Computed values

At the r2SCAN on HSE06 geometries level, a Co_{Mg} center in rock-salt magnesium monoxide (charge -1, spin 1, about Oh symmetry, nucleus: Mg with 6 O at 2.01 to 2.11 Å, 4.22 Å from the atom with the most spin, mean of 6 alike) shows a CQ(²⁵Mg) of -4.44 MHz and a N↑ − N↓ in the atom's Voronoi cell of 0.003 electrons.